Calculated properties

[BEEF-vdW] monoclinic Y5LaAs6 in C2/m, No. 12: computed band gap = 0.0 eV
[PBEsol+DMFT] tetragonal SnCo2Sc in P4/mmm, No. 123, P4/mmm site ordering, fraction of unlike pairs = 67%: computed band gap = 0.0 eV
[HSE12] monoclinic C9H3Br2NO2S in C2/c, No. 15: computed band gap = 4.1 eV
[r²SCAN+D3(BJ)] C4H7I2NS2 in Cc, at 2.5 GPa: computed band gap = 2.5 eV
[evGW@r²SCAN] trigonal ZnSnSe2 in P3m1, No. 156: computed band gap = 1.2 eV
[HSE06] tetragonal Al5FeHf in P4/mmm, No. 123, under biaxial strain of -2.4% in the (110) plane: computed band gap = 0.0 eV
[PBEsol] niobium disulfide, 2D slab, +1% in-plane uniaxial strain perpendicular to the shortest lattice vector: computed band gap = 0.0 eV
[LDA] Ni2CoAuSe8 in C2/m: computed band gap = 0.0 eV
[HSE06] monoclinic Y4AsP2Se in P2/m, No. 10: computed band gap = 0.0 eV
[WC] hexagonal FeCsI3 in P63/mmc, No. 194, without spin polarization (remark: doubtful: the gap is so narrow that the bands may be crossed or inverted): computed band gap = 0.1 eV
[HSE06] orthorhombic ordered Cs2AgP0.5As0.5 in Amm2, No. 38: computed band gap = 1.7 eV
[HSE06] orthorhombic Bi2FeCoO8 in Cmmm, No. 65: computed band gap = 0.0 eV
[optB88-vdW] triclinic Sn6H16O4P2 in P-1, No. 2, under biaxial strain of -0.75% in the (100) plane: computed band gap = 2.7 eV
[LDA] trigonal CoFeSe in P-3m1, No. 164: computed band gap = 0.0 eV
[HSE06] rhombohedral W2Ca6N6O in R-3, No. 148, under 6 GPa pressure: computed band gap = 2.0 eV
[HISS] tetragonal PtRh2Sc3 in P4/mmm, No. 123: computed band gap = 0.0 eV
[HSE06] tetragonal Fe3CoTa4 in P4/mmm, No. 123: computed band gap = 0.0 eV
[DD-RSH-CAM] monoclinic BiSc2SbS6 in Cm, No. 8: computed band gap = 2.0 eV
[r²SCAN0] orthorhombic AlZn2CuTe4 in Fmm2, No. 42: computed band gap = 3.1 eV
[HSE06] tetragonal Al2NiPt2Ru3 in P4/mmm, No. 123, [001]–[110] shear strain: +5.4%: computed band gap = 0.0 eV
[mTASK] tetragonal Au4NbCd3 in P4/mmm, No. 123, lattice fixed to that of Mg3NbAu4: computed band gap = 0.0 eV
[PBEsol] LaYO3 in Imma: computed band gap = 3.8 eV
[HISS] rhombohedral potassium hexafluoroantimonate in R-3, No. 148: computed band gap = 9.1 eV
[GW (G0W0 from r²SCAN)] orthorhombic V2MgO5 in Cmcm, No. 63, [001]–[100] shear strain: +2.25%: computed band gap = 3.1 eV